Simulation summary

1. WBa<sub>2</sub>PN<sub>5</sub> (space group P2<sub>1</sub>/m): r²SCAN density 5.47 g/cm³, energy above competing phases 8 meV/atom, cohesive energy 5.38 eV/atom
2. AuGaHfO<sub>3</sub> (gold gallium hafnium oxide) (space group Pbca): r²SCAN density 10.75 g/cm³, energy above competing phases 86 meV/atom, cohesive energy 5.95 eV/atom, states at Fermi level 0.04 per eV per atom
3. ZrTiO<sub>3</sub> (zirconium titanium oxide) (space group Pca2<sub>1</sub>): r²SCAN+U density 5.24 g/cm³, energy above competing phases 64 meV/atom
4. Zr<sub>2</sub>RuO<sub>6</sub> (zirconium ruthenium oxide) (space group P4<sub>2</sub>/mnm): r²SCAN density 5.75 g/cm³, energy above competing phases 135 meV/atom, cohesive energy 6.62 eV/atom